First-principles data

Task: estimate the PET-MAD-S 1.6 (machine-learned potential) result for the (111) surface of Tl2SnCl6 [Fm-3m] (17.8 Å film).
Answer: γ_surf 0.08 J m⁻²

Task: estimate the PET-MAD-S 1.6 (machine-learned potential) result for Cd5S2SeTe2(11-20) [R3m, no. 160] (6.5 Å thick film).
Answer: γ_surf 0.34 J m⁻²

Task: estimate the optB86b-vdW result for the (110) surface of Heusler LiAg2Sn [Fm-3m] (9.3 Å film) (remark: doubtful: it includes the strain energy of another functional's geometry).
Answer: γ_surf 0.79 J m⁻²

Q: What does PBEsol give for Ca2SbCl(11-20) [P3m1, no. 156] (9.2 Å thick film)?
A: The γ_surf is 0.50 J m⁻².

Q: What does SevenNet-0 (machine-learned potential) give for trirutile ZnSb2O6(001) (14.0 Å thick film)?
A: The γ_surf is 1.74 J m⁻².

Task: estimate the LDA result for LaPdGa3(100) [I-4m2, no. 119] (8.5 Å thick film).
Answer: γ_surf 1.29 J m⁻²

Task: estimate the WC result for Mg2Hg2ZnTe5(010) [Cm, no. 8] (4.5 Å thick film) (remark: doubtful: it includes the strain energy of another functional's geometry).
Answer: γ_surf 0.28 J m⁻²

Q: What does LDA give for the (11-20) surface of NiAs-type CrTe [P63/mmc] (4.0 Å film) (remark: doubtful: it includes the strain energy of another functional's geometry)?
A: The γ_surf is 0.57 J m⁻².

Task: estimate the r²SCAN result for Hf2CN(10-10) [P-3m1, no. 164] (8.2 Å thick film) (remark: doubtful: it includes the strain energy of another functional's geometry).
Answer: γ_surf 2.69 J m⁻²

Q: What does non-SCC DFTB (tight binding) give for SiC2(11-20) [P-3m1, no. 164] (5.8 Å thick film)?
A: The γ_surf is 1.47 J m⁻².

Q: What does PBEsol give for the (11-20) surface of GeSnPCl [R3m] (7.8 Å film)?
A: The γ_surf is 0.36 J m⁻².

Q: What does PBE give for Ga5P4As(100) [Imm2, no. 44] (3.9 Å thick film)?
A: The γ_surf is 0.54 J m⁻².

Task: estimate the PBEsol result for MgCd3O4(010) [Amm2, no. 38] (13.0 Å thick film).
Answer: γ_surf 0.78 J m⁻²

Q: What does PET-OMat-S (machine-learned potential) give for the (001) surface of tetragonal scheelite BiVO4 [I41/a] (5.8 Å film)?
A: The γ_surf is 0.29 J m⁻².

Task: estimate the PBEsol result for Mg4Ni3(001) [C2/m, no. 12] (10.7 Å thick film).
Answer: γ_surf 0.95 J m⁻²

Q: What does PBE give for Co3Ge2(11-20) [P-6m2, no. 187] (5.8 Å thick film) (remark: doubtful: it includes the strain energy of another functional's geometry)?
A: The γ_surf is 1.49 J m⁻².

Task: estimate the PET-OMat-S+D3(BJ) (machine-learned potential) result for the (11-20) surface of wurtzite InSb [P63mc] (6.9 Å film).
Answer: γ_surf 0.50 J m⁻²

Q: What does MS2 give for GeSiO4(010) [Cmmm, no. 65] (12.3 Å thick film) (remark: doubtful: it includes the strain energy of another functional's geometry)?
A: The γ_surf is 1.16 J m⁻².

Task: estimate the PBE result for In5P4As(100) [Imm2, no. 44] (4.2 Å thick film).
Answer: γ_surf 0.44 J m⁻²

Task: estimate the r²SCAN result for the (001) surface of LiCu2F5 [Cmcm] (9.7 Å film).
Answer: γ_surf 0.35 J m⁻²

Task: estimate the r²SCAN result for Cd2PCl(11-20) [R3m, no. 160] (10.8 Å thick film).
Answer: γ_surf 0.24 J m⁻²

Task: estimate the PBE result for FeCoB2(100) [Pmn21, no. 31] (9.0 Å thick film).
Answer: γ_surf 2.99 J m⁻²

Q: What does LDA give for the (001) surface of NiAl2 [Immm] (12.0 Å film) (remark: doubtful: it includes the strain energy of another functional's geometry)?
A: The γ_surf is 1.97 J m⁻².

Q: What does r²SCAN give for the (100) surface of IrPdSi2 [Pmn21] (5.2 Å film) (remark: doubtful: it includes the strain energy of another functional's geometry)?
A: The γ_surf is 1.92 J m⁻².

Q: What does r²SCAN give for KAg2AsO4(100) [I-42m, no. 121] (8.8 Å thick film)?
A: The γ_surf is 0.40 J m⁻².

Q: What does PBEsol give for the (10-11) surface of Fe4Co [R-3m] (6.2 Å film) (remark: doubtful)?
A: The γ_surf is 3.73 J m⁻².

Task: estimate the LDA result for chalcopyrite-type ZnSnSb2(110) (4.4 Å thick film).
Answer: γ_surf 0.55 J m⁻²

Task: estimate the EAM (force field) result for the (110) surface of V [Im-3m] (6.4 Å film).
Answer: γ_surf 2.12 J m⁻²
Experimentally, V (bcc, Im-3m) has a mean surface energy of 2.5 J/m².

Task: estimate the revPBE result for TiGeSi(001) [C2/c, no. 15] (4.3 Å thick film) (remark: doubtful: it includes the strain energy of another functional's geometry).
Answer: γ_surf 1.43 J m⁻²

Q: What does PBEsol give for the (110) surface of thortveitite-type In2Ge2O7 [C2/m] (5.2 Å film)?
A: The γ_surf is 0.99 J m⁻².

Q: What does PBE give for Fe3Si(110) [Fm-3m, no. 225] (3.9 Å thick film) (remark: doubtful: it includes the strain energy of another functional's geometry)?
A: The γ_surf is 2.32 J m⁻².

Task: estimate the PBEsol result for In3GaP4(11-20) [R3m, no. 160] (10.2 Å thick film).
Answer: γ_surf 0.68 J m⁻²